Simulation summary

At the HSE06 ΔSCF on r2SCAN+rVV10 geometries level, a C atom (bonded to 3 H and Si; one of 3 alike) of intact adsorbed SiMe3(NMe2) on bare hexagonal La2O3(0001) surface (adsorption density 0.83 nm⁻²) (remark: not checked against measurements; a little less sure, as it converged slowly) shows a core-level C 1s binding-energy shift (relative to C bonded to 3 H and Si in gaseous SiMe3(NMe2)) of -0.68 eV. According to r2SCAN+rVV10, the band of the rock of CH3 bonded to N (the 3rd highest in wavenumber of 4 such; 2 modes per cell) at the reacting site after the step Hf-O-H* + SiH(NMe2)3 → Hf-O-SiH(NMe2)2* + HNMe2 (earlier: HfCl4 binds at O-H and loses Cl as HCl, then H2O replaces the grafted group's Cl with OH, releasing HCl (three times)) on Q³ α-cristobalite SiO2(101) surface (4.9 SiOH nm⁻²) (simulation cell of 1.6 nm²) (remark: such values missed their lab check in r2SCAN+rVV10; the product may have lower forms) has a harmonic wavenumber of the band's lowest mode of 1166 cm-1 and a harmonic wavenumber of the band's highest mode of 1176 cm-1. At the r2SCAN on HSE06 geometries level, a pair made of a silicon-on-gallium substitution and an iron-on-gallium substitution (SiGa–FeGa) in wurtzite GaN in P63mc (charge +1, spin 5/2, about C1 symmetry, nucleus: Si with 4 N at 1.77 to 1.79 Å, part of the defect, 3.18 Å from the atom with the most spin) shows a net spin on the atom (in its Voronoi cell) of 0.011 electrons. At the RPBE//r2SCAN+rVV10 level, the reaction H2S(g) → S(surface) + H2(g) on initially unpassivated rhodium (100) surface with sulfur adsorbed to an areal density of 3.5 atoms/nm² (cell area 1.15 nm²) (remark: r2SCAN+rVV10 missed its lab check) shows a mean reaction energy (from zero up to this coverage) of -2.33 eV. According to LAK on r2SCAN geometries, a Ga atom (bonded to 5 O; 3.75 Å from the defect) at interstitial H (charge -1; as H on metal; nearest metals Zn at 1.6 Å, Ga at 1.8 Å, In at 3.1 Å, In at 3.3 Å and In at 3.3 Å) in amorphous phase of In-Ga-Zn-O with 3:1:1 cation stoichiometry (remark: such values missed their lab check; a learned potential made the glass; usually not the lowest form at this charge) has a quadrupole coupling C_Q of ⁷¹Ga of -20.3 MHz. According to r2SCAN on HSE06 geometries, Ca on Ga's site next to a vacancy of O in β-Ga2O3 in C2/m (charge 0, spin 1/2, on the O site with 3 Ga at a mean 1.91 Å and the Ga site with 6 O at a mean 2.00 Å, about C1 symmetry, nucleus: Ca with 5 O at 2.14 to 2.31 Å, part of the defect, 3.21 Å from the atom with the most spin) (remark: this charge is never the stable one; the isotropic part lacks core polarization) has an isotropic ⁴³Ca hyperfine coupling a of -26.7 MHz and an axial ⁴³Ca hyperfine coupling b (A∥ = a + 2b) of -3.15 MHz. According to r2SCAN, an O atom (bonded to 3 In and 1 Zn; 2.38 Å from the defect) at an O vacancy (charge 0; the missing O was bonded to 2 In, 1 Ga and 1 Zn; nearest metals In at 1.7 Å, Ga at 1.8 Å, In at 2.7 Å, Zn at 2.7 Å and Ga at 3.6 Å) in amorphous In-Ga-Zn oxide (In:Ga:Zn = 3:1:2) (remark: not checked against measurements; a learned potential made the glass; with the core hole its sign may differ) has an initial-state O 1s binding-energy shift (relative to its element's mean in the defect-free film) of -0.24 eV and an initial-state O 1s binding-energy shift (relative to the same atom without the defect) of -0.03 eV. At the r2SCAN level, an O atom (bonded to 1 Ga and 2 Zn; 3.98 Å from the defect) at an O vacancy (charge +2; the missing O was bonded to 2 Ga and 1 Zn; nearest metals Ga at 1.8 Å, Zn at 2.5 Å, Ga at 2.6 Å, Ga at 2.7 Å and Ga at 3.4 Å) in amorphous Ga-Zn mixed oxide with a molar Ga-to-Zn ratio of 1:1 (remark: such values missed their lab check; a learned potential made the glass; includes a lasting rearrangement of the glass) shows a quadrupole coupling C_Q of ¹⁷O of -4.52 MHz and a field-gradient asymmetry η of 0.88.